## amorphous Al2O3 surface bearing 7.2 OH groups per nm², reaction [C3H7O]* + Mo(CO)6 → [C3H7O]Mo(CO)5* + CO at a full inhibitor layer of isopropanol (bound by iPrOH + OH* → C3H7O* + H2O; 3.6 per nm²), 1.11 nm² cell, gas at 10 Pa
transition-state theory on r2SCAN+rVV10 results
remark: not checked against measurements; one patch of a glass that a learned potential made; the slab has a lower form; with estimated vibrations
log10 of the net rate per site in s⁻¹ at 150 °C, ignoring competing reactions: -15.5
log10 of the net rate per site in s⁻¹ at 250 °C, ignoring competing reactions: -12.6
log10 of the net rate per site in s⁻¹ at 350 °C, ignoring competing reactions: -10.6

## bare W(110), reaction [C5H7O2]* + Mo(NtBu)2(NMe2)2 → NMe2* + [C5H7O2]Mo(NtBu)2(NMe2)* (Mo(NtBu)2(NMe2)2 = bis(tert-butylimido)bis(dimethylamido)molybdenum) at a full inhibitor layer of acetylacetone (enol) (bound by Hacac → C5H7O2* + ½ H2; 2.7 per nm²), 1.48 nm² cell, gas at 10 Pa
transition-state theory on rev-vdW-DF2//r2SCAN+rVV10 results
remark: not checked against measurements; a higher saddle may lie on the way; the product can fall back, so it assumes a further step that takes 1 s; with estimated vibrations
log10 of the net rate per site in s⁻¹ at 150 °C, ignoring competing reactions: -44.8
log10 of the net rate per site in s⁻¹ at 250 °C, ignoring competing reactions: -38.3
log10 of the net rate per site in s⁻¹ at 350 °C, ignoring competing reactions: -35.2

## amorphous SiO2 surface bearing 4.1 OH groups per nm², reaction [C2H5O]* + MoOCl4 → Cl* + [C2H5O]MoOCl3 at a full inhibitor layer of ethanol (bound by EtOH + OH* → C2H5O* + H2O; 3.4 per nm²), less one molecule per cell,, 1.45 nm² cell, gas at 10 Pa
transition-state theory on r2SCAN+rVV10 results
remark: not checked against measurements; one patch of a glass that a learned potential made; the slab has a lower form; with estimated vibrations
log10 of the net rate per site in s⁻¹ at 250 °C, ignoring competing reactions: -4.7
log10 of the net rate per site in s⁻¹ at 400 °C, ignoring competing reactions: -3.9
log10 of the net rate per site in s⁻¹ at 550 °C, ignoring competing reactions: -3.4

## amorphous Si3N4 film surface with NH2 and NH site densities of 4.3 and 4.3 nm⁻², respectively, reaction [C11H19O2]* + MoO2Cl2 → Cl* + [C11H19O2]MoO2Cl at a full inhibitor layer of 2,2,6,6-tetramethyl-3,5-heptanedione (enol) (bound by Hthd + NH2* → C11H19O2* + NH3; 1.7 per nm²), 1.16 nm² cell, gas at 10 Pa
transition-state theory on r2SCAN+rVV10 results
remark: not checked against measurements; from a constrained structure, not a true saddle; its edge-sharing tetrahedra may be unusually reactive; one patch of a glass that a learned potential made; the final products' energy is unknown; the slab has a lower form; with estimated vibrations
log10 of the net rate per site in s⁻¹ at 250 °C, ignoring competing reactions: -29.3
log10 of the net rate per site in s⁻¹ at 400 °C, ignoring competing reactions: -22.9
log10 of the net rate per site in s⁻¹ at 550 °C, ignoring competing reactions: -18.7

## clean Ru(0001), reaction Ru(EtCp)2 → C14H17Ru* + H* (by C-H scission; Ru(EtCp)2 = bis(ethylcyclopentadienyl)ruthenium) at a full inhibitor layer of pivalic acid (bound by tBuCOOH → C5H9O2* + ½ H2; 3.8 per nm²), 1.57 nm² cell, gas at 10 Pa
transition-state theory on rev-vdW-DF2//r2SCAN+rVV10 results
remark: not checked against measurements; an unconfirmed saddle; assumes that the H is carried off; the inhibitors move aside, over an unknown barrier; with estimated vibrations
log10 of the net rate per site in s⁻¹ at 150 °C, ignoring competing reactions: -7.3
log10 of the net rate per site in s⁻¹ at 250 °C, ignoring competing reactions: -6.3
log10 of the net rate per site in s⁻¹ at 350 °C, ignoring competing reactions: -5.5

## amorphous HfO2 surface bearing 6.7 OH groups per nm², reaction O-H* + HfCp(NMe2)3 → O-Hf(C5H5)(NMe2)2* + HNMe2 (HfCp(NMe2)3 = (cyclopentadienyl)tris(dimethylamido)hafnium) at a full inhibitor layer of trimethoxy(propyl)silane (bound by Si(nPr)(OMe)3 + H* → SiC5H13O2* + CH4O; 2.5 per nm²), 1.19 nm² cell, gas at 10 Pa
transition-state theory on HSE06-D3(BJ)//r2SCAN+rVV10 results
remark: not checked against measurements; from a constrained structure, not a true saddle; one patch of a glass that a learned potential made; the final products' energy is unknown; with estimated vibrations
log10 of the net rate per site in s⁻¹ at 150 °C, ignoring competing reactions: -50.2
log10 of the net rate per site in s⁻¹ at 250 °C, ignoring competing reactions: -42.0
log10 of the net rate per site in s⁻¹ at 350 °C, ignoring competing reactions: -36.4